| Crystal | Symmetry | System | Method | Remark | Result |
|---|---|---|---|---|---|
| (-111) facet of monoclinic HfO<sub>2</sub> hydroxylated to 2.3 terminal and 2.3 bridging OH sites per nm² | - | band of the antisymmetric deformation of CH3 bonded to Al (2 modes per cell) at the reacting site after the step O-H* + AlMe3 → O-AlMe2* + CH4, lateral cell size 1.3 nm² | rev-vdW-DF2 | such values missed their lab check in r2SCAN+rVV10; the product may have lower forms | harmonic wavenumber (intensity-weighted mean) 1402 cm-1 |
| RuTi | Pm-3m | Hf on Ru's site | RPBE on r2SCAN geometries | not checked against measurements; may not be converged with the cell's size | solution energy (against bulk Hf and bulk Ru) 2.72 eV |
| Zr-substituted Ruddlesden-Popper Sr<sub>5</sub>Ti<sub>4</sub>O<sub>13</sub> (2 Zr on Ti sites per 2 f.u.) | - | lowest arrangement found, stress-free, space group Cc, the ideal Ruddlesden-Popper cell's axes a ≤ b | PBEsol | the same calculation in PBEsol on the r2SCAN+rVV10 structure missed its lab check | optical permittivity along a 5.34; optical permittivity along b 5.34; optical permittivity along c 5.28 |
| elementary step Zr(C<sub>2</sub>H<sub>4</sub>)F<sub>3</sub>* → ZrF<sub>3</sub>* + C<sub>2</sub>H<sub>4</sub>* on the Al-terminated D0₂₃-ZrAl<sub>3</sub>(110) slab | - | - | RPBE//rev-vdW-DF2 | this method puts whole depositions too far uphill | reaction energy (each species adsorbed separately) 0.29 eV |
| ZrSi2 | Cmcm | Pt migration by the vacancy mechanism, on Zr's site, paired with a vacancy of Zr, axes c < a < b | r2SCAN | not checked against measurements; the host rearranges differently round the pair and the lone vacancy | solute-vacancy binding energy (positive if they attract) 0.21 eV |
| amorphous SiO2 with one OH group to six Si (modelled as Si36O75H6) | - | reaction Si-O + CH3OH → Si-OCH3 + H-O of one molecule with one Si-O bond, at one 1.63 Å bond picked for a low transition state, with the attacked Si bonded to 4 O, and the leaving O to 2 Si at an angle of 138° to the bond | r2SCAN on r2SCAN+rVV10 geometries | the same calculation in r2SCAN+rVV10 missed its lab check on reaction energies; the glass is a bond-switching model | reaction energy (from the free gas and the empty glass, negative if favourable) -0.08 eV |
| germanium | - | P–vacancy pair, spin magnetic moments of 0 and 1 μB in charge states -1 and -2, respectively | HISS + one-dimensional multiphonon theory with HSE06 coupling | the spin is unsure; other routes probably dominate; such values missed their lab check badly, and real capture can be far faster | direct multiphonon capture cross-section at 300 K (electron capture at charge -1) 1.2e-19 cm² |
| amorphous In-Ga-Zn-O (In:Ga:Zn = 3:2:1) | - | Ga atom (bonded to 5 O at 1.87 to 2.15 Å), melt-quench model no. 6, without defects | r2SCAN | such values missed their lab check; a learned potential made the glass | quadrupole coupling C_Q of ⁷¹Ga -11.9 MHz; field-gradient asymmetry η 0.44 |
| tetragonal germania | - | substitutional Al on the Ge site adjacent to substitutional Al on the Ge site, charge 0, spin 1, about Cs symmetry, nucleus: O with 2 Ge at 1.88 Å and 1 Al at 1.89 Å, 2.65 Å from the atom with the most spin, mean of 2 alike | r2SCAN on HSE06 geometries | - | quadrupole coupling eQVzz/h of ¹⁷O 6.21 MHz; net spin on the atom (in its Voronoi cell) 0.058 electrons |
| amorphous Ga2O3 | - | Ga atom (with a share of the trapped electrons; neighbours O at 1.88, 1.90, 2.06 and 2.08 Å; nearest metal Ga at 2.41 Å; 3.46 Å from the defect) at interstitial H (charge -1; as a hydroxyl; nearest metals Ga at 2.4 Å, Ga at 2.6 Å, Ga at 2.6 Å, Ga at 2.7 Å and Ga at 2.8 Å) | HSE06 ΔSCF on r2SCAN geometries | not checked against measurements; a learned potential made the glass; metals trap two of the electrons; includes a lasting rearrangement of the glass; without the cell's charged background, about 0.2 eV higher per unit of positive charge | core-level Ga 2p binding-energy shift (relative to its element's mean in the defect-free film) -0.75 eV |
| anatase (titanium dioxide) | - | substitutional Co on the Ti site, total magnetization (μB): 3 for q = +2, 2 for q = +1, metastable minimum for q = +1 | HSE06 | the same atoms are lower as another defect; the spin is unsure; the host also self-traps holes; such energies were too low in their lab check | vertical emission energy if radiative (hole capture at charge +1) 0.14 eV; vertical photoionization energy (hole release from charge +2) 1.68 eV |
| β-Si<sub>3</sub>N<sub>4</sub> (0001) surface holding 6.0 F atoms and 6.0 NH species per nm² | - | surface F atom (bonded to Hf of the adsorbate; accepting 2 H bonds from N; 0.7 Å above the adsorbate-free surface's top heavy atom) beside reacted HfCp2Me2 (split into C11H13FHf (with F from the slab, with no bond to the surface) and CH3 (on Si)), θ = 0.67 nm⁻² | r2SCAN+rVV10 | other products may be lower | bond length F-Hf (to the adsorbate) 1.96 Å; shortest hydrogen-bond length from H to its acceptor (accepted from N) 2.06 Å |
| RuCp2 adsorbed on bare Si(111), with adatoms and rest atoms (2×2) | - | coverage 0.65 × 10¹⁴ cm⁻², molecular state | r2SCAN+rVV10 | this method missed its lab check; partly dissociated, with a bond stretched by over 18% | adsorption energy (negative if bound) -2.15 eV |
| alpha-Al2O3 | R-3c | F on O's site next to N on O's site, charge -1, spin 1/2, about C1 symmetry, nucleus: Al with 5 O at 1.87 to 2.11 Å, with the most spin | r2SCAN on HSE06 geometries | this charge is never the stable one | quadrupole coupling eQVzz/h of ²⁷Al -8.81 MHz; net spin on the atom (in its Voronoi cell) 0.411 electrons |
| α-quartz silica | - | substitutional C on the Si site adjacent to substitutional S on the O site, charge +1, spin 1/2, about C1 symmetry, nucleus: O with 2 Si at 1.61 Å, 2.88 Å from the atom with the most spin | HSE06 | - | isotropic ¹⁷O hyperfine coupling a -8.85 MHz; axial ¹⁷O hyperfine coupling b (A∥ = a + 2b) -5.32 MHz; quadrupole coupling eQVzz/h of ¹⁷O -4.82 MHz; field-gradient asymmetry η 0.22; net spin on the atom (in its Voronoi cell) 0.031 electrons; net s spin on the atom (in its PAW sphere) 0.001 electrons |
| IrF<sub>6</sub>* scission to IrF<sub>5</sub>* + F* on Si-terminated IrSi (011) (axis convention b < a < c) precovered by 7.6 Si nm⁻² | - | simulation cell of 1.57 nm² in the surface plane | RPBE//rev-vdW-DF2 | the surface itself rearranges; an adsorbed state may be short-lived; it may split as it lands; further bonds break past the saddle | activation barrier from the adsorbed reactant 0.09 eV |
| [Pb(SO<sub>4</sub>)(H<sub>2</sub>O)<sub>3</sub>](aq) + H<sub>2</sub>O ⇌ [Pb(SO<sub>4</sub>)(OH)(H<sub>2</sub>O)<sub>3</sub>]⁻(aq) + H⁺(aq) | - | ligand, in any protonation state: sulfate | PBE0-D3(BJ)/SMD//B3LYP-D4 with 12 explicit outer waters | the same calculation in ωB97M-V/SMD missed its lab check; the method's mean absolute error on like measurements is 2.2 log units | pKa at 25 °C 7.5 |
| Zn2SnO4 (P4122) with In on 12.5% of the Zn sites (3.1×10²¹ cm⁻³) | - | periodic array of neutral dopants, site beside 4 O, at the undoped r2SCAN lattice, site symmetry 2, no spin-orbit coupling | HSE06 on r2SCAN geometries | this method missed its lab check; another form is close in energy, and other methods may prefer it | calculated change in the band gap on doping (between the host-like band edges) -0.541 eV |
| underdense amorphous InGaZnO<sub>4</sub> of density 4.75 g/cm³ | - | H atom (neighbours In at 1.79 Å (which has 4 O), In at 2.16 Å (5 O); nearest O at 2.80 and 2.82 Å) at an O vacancy holding one H (charge 0; as H on metal; the missing O was bonded to 2 In, 1 Ga and 1 Zn; nearest metals In at 1.9 Å, In at 2.5 Å, Zn at 2.6 Å, Ga at 2.9 Å and Zn at 3.4 Å) | HSE06 on r2SCAN geometries | a learned potential made the glass; it may ionize in a larger cell; this form is never the stable one in HSE06 | net s spin on the atom (in its PAW sphere) 0.003 electrons |
| V_O defect in amorphous In-Ti oxide, In/Ti = 5/1 | - | mean across sites | DD-PBE0 + transition-state theory with r2SCAN prefactors | a learned potential made the glass; not checked against measurements; only 9 of 24 sites gave a value; in r2SCAN it would probably ionise first at most sites; a larger cell would probably lower r2SCAN's barrier at most sites | log10 of the lowest-barrier hop's rate per second (charge 0, the vacancy moves, at 100 °C) -6.4; log10 of the lowest-barrier hop's rate per second (charge 0, the vacancy moves, at 250 °C) -0.8; log10 of the lowest-barrier hop's rate per second (charge 0, the vacancy moves, at 400 °C) 2.3 |
| second reaction intermediate in the oxidation of the Al–N bond of an Al(OH)<sub>2</sub>(H<sub>2</sub>O)-NH<sub>2</sub> cluster (model of AlN) by Br<sub>2</sub> in water | - | 3 further explicit waters, etchant at 1 mol/L, multistep oxidation; at this point: with the bond whole and no new group other than water on the metal after the oxidant has split | ωB97M-V/SMD//B3LYP-D4 | - | Al-N Wiberg bond order (bond to the leaving group) 0.32; intrinsic atomic orbital charge on the central Al 1.49 e; intrinsic atomic orbital charge on the leaving N -0.68 e |
| AlN:Pb (P63mc, [Pb] = 1.3×10²¹ cm⁻³, 2.78% of Al sites) | - | non-SOC calculation, ordered array of neutral impurities, host at its undoped r2SCAN lattice constants | TASK on r2SCAN geometries | not checked against measurements | magnetic moment per dopant 1 μB; magnetic moment on Pb 0.25 μB; magnetic moment on Pb's neighbors 0.61 μB |
| indium arsenide | F-43m, cubic | Fe_In at the (111) intrinsic stacking fault, in the q = 0 charge state | r2SCAN (VASP) | - | Bader charge of Fe (on the site nearest the fault plane) 0.8 e; shortest Fe-As distance (on the site nearest the fault plane) 2.456 Å; displacement of Fe off its site (on the site nearest the fault plane) 0.01 Å; Bader charge of Fe (far from the fault) 0.8 e; shortest Fe-As distance (far from the fault) 2.458 Å; displacement of Fe off its site (far from the fault) 0.01 Å |
| aqueous conversion of [Fe(C2H3O2)3(H2O)3] (octahedral, sextet, ligand bound by 3 carboxyl O) to [Fe(C2H3O2)3(H2O)] (octahedral, sextet, ligand bound by 5 carboxyl O) | - | balanced by liquid water; ligand, in any protonation state: acetate | LC-ωPBE-D3(BJ)/SMD//B3LYP-D4 with no outer waters | not checked against measurements | standard Gibbs energy change at 25 °C -6.6 kJ/mol |